HSE06 predicts that the H(i)-V(In) complex in InGaZnO4 (IGZO) in P2/m (Ga and Zn ordered in rows, charge -1, spin 1/2, on the In site with 6 O at a mean 2.19 Å, about Cs symmetry, nucleus: Ga with 5 O at 1.87 to 2.17 Å, 3.7 Å from the atom with the most spin, mean of 2 alike) (remark: the isotropic part lacks core polarization) has a smallest-magnitude principal value of the ⁶⁹Ga hyperfine tensor of -2.23 MHz, a ⁶⁹Ga principal hyperfine coupling constant (second largest in magnitude) of -3.29 MHz and a largest-magnitude principal value of the ⁶⁹Ga hyperfine tensor of -3.40 MHz.
r²SCAN+rVV10 predicts that a freestanding (111)-oriented nonpolar Pbcn Hf0.5Zr0.5O2 thin film with a thickness of 3 cation layers (indexed on a 4.9 × 5.7 × 5.2 Å cell, Hf and Zr in alternate planes, bare) (remark: not checked against measurements; it may have no barrier to the lower form; only metastable; the k-mesh can miss a band edge) has an ionization energy of the surface with the higher vacuum level of 7.05 eV, a depth of the valence band maximum below the lower of the two surface vacuum levels of 6.96 eV, an electron affinity (E_vac − E_C), higher-E_vac face of 2.72 eV, an electron affinity (EA) on the lower-vacuum-level side of 2.63 eV and a calculated E_gap (counting any surface states) of 4.32 eV.
PBEsol + Landauer transport predicts that the (10-13)[1-210] symmetric tilt grain boundary of hcp Hf (remark: the same calculation in r2SCAN missed its lab check) has a RA product of 2.52 fΩ m², a 1 − T̄ (T̄ = mean electron transmission probability) of 59.6 % and a ballistic Landauer conductance per unit area of 0.2362 ×10¹⁵ S/m².
scalar-relativistic r²SCAN gives a free pair of neutral technetium and mercury atoms (lowest electronic state found, positive if the Hg end is positive) a μ at 0.4 Å separation of -3.93 D, a μ at 0.45 Å separation of -1.56 D, a μ at 0.5 Å separation of -3.79 D, a μ at 0.6 Å separation of -6.21 D, a μ at 0.7 Å separation of -4.82 D and a μ at 0.8 Å separation of -0.49 D.
r²SCAN+rVV10 predicts that Mo_3 on TiN(111) with the next N plane completely substituted by O (lowest flat-lying form) (remark: an idealized termination) has a shortest Mo-Mo distance in the cluster of 2.23 Å, a nearest-neighbour distance to surface O of 2.06 Å, a net atomic charge summed over the cluster, Bader method of 1.64 e, a sum of the Hirshfeld spin moments of the cluster atoms of 0.0 μB and a cluster/support interaction energy with the isolated cluster kept at its adsorbed geometry (positive for attraction) of 5.28 eV.
RPBE on rescaled r²SCAN geometries gives a free-standing 0.67 nm thick (110) film of Rh in Fm-3m (5 atomic layers, with 9.8 H atoms/nm² adsorbed in an ordered layer on the top face, 300 K, current along [1-10]) (remark: not checked against measurements; functionals differ widely on its moments) a Sharvin conductance per unit width of 13.4 G₀/nm, a specific ballistic conductance G_b/A of 1.53 ×10¹⁵ S/m², a bulk-normalized ballistic conductance per area of 0.676, a bulk-normalized conductivity (CRTA, same τ as bulk) of 0.508 and a ballistic conductance ratio G/G_clean (same crystallographic direction) of 0.897.
r2SCAN gives an In atom (bonded to 5 O; to 6 O without the defect; 3.19 Å from the defect) at an O vacancy (charge 0; the missing O was bonded to 3 In and 1 Zn; nearest metals In at 1.2 Å, Zn at 2.1 Å, In at 2.3 Å, In at 3.1 Å and In at 3.2 Å) in amorphous In-Zn mixed oxide with a molar In-to-Zn ratio of 1:2 (remark: such values missed their lab check, which had only other elements; a learned potential made the glass; the structure isn't a minimum in HSE06) a ¹¹⁵In nuclear quadrupole coupling constant (C_Q) of 249 MHz and an EFG asymmetry parameter η of 0.76.
scalar-relativistic r²SCAN predicts that a free pair of neutral chromium and cobalt atoms (lowest electronic state found) has an energy of the next electron configuration found above the lowest at 0.8 Å separation of 0.03 eV, an energy of the next electron configuration found above the lowest at 0.9 Å separation of 0.29 eV, an energy of the next electron configuration found above the lowest at 1 Å separation of 0.12 eV, an energy of the next electron configuration found above the lowest at 1.1 Å separation of 0.09 eV, an energy of the next electron configuration found above the lowest at 1.2 Å separation of 0.28 eV and an energy of the next electron configuration found above the lowest at 1.3 Å separation of 0.30 eV.